First-principles data

Formula	Symmetry	Case	Theory	Remark	Result
ZnGaInO4	P2/m	Zn-Al pair (Zn_{Ga}–Al_{Ga}), Ga and Zn ordered in rows, charge 0, spin 1/2, about Cs symmetry, nucleus: Ga with 5 O at 1.88 to 2.19 Å, 4.06 Å from the atom with the most spin, mean of 2 alike	hybrid DFT (HSE06)	-	quadrupole coupling eQVzz/h of ⁶⁹Ga 11.6 MHz; field-gradient asymmetry η 0.44; net spin on the atom (in its Voronoi cell) 0.000 electrons
alpha-GaN	-	interstitial Ti (Ti_{i}), charge +3, spin 1/2, about Cs symmetry, nucleus: Ga with 4 N at 1.93 to 2.05 Å, 4.2 Å from the atom with the most spin, mean of 2 alike	DD-PBE0 on HSE06 geometries	-	quadrupole coupling eQVzz/h of ⁶⁹Ga 26.9 MHz; net spin on the atom (in its Voronoi cell) 0.000 electrons
β-Ga2O3	C2/m	O-Si pair (O_{i}–Si_{Ga}), charge 0, spin 1/2, on the Ga site with 4 O at a mean 1.84 Å, about C1 symmetry, nucleus: Ga with 6 O at 1.92 to 2.09 Å, 3.38 Å from the atom with the most spin	hybrid DFT (HSE06)	this charge is never the stable one	quadrupole coupling eQVzz/h of ⁶⁹Ga -12.9 MHz; field-gradient asymmetry η 0.63; net spin on the atom (in its Voronoi cell) -0.001 electrons; net s spin on the atom (in its PAW sphere) -0.001 electrons; net p spin on the atom (in its PAW sphere) -0.001 electrons; net d spin on the atom (in its PAW sphere) 0.001 electrons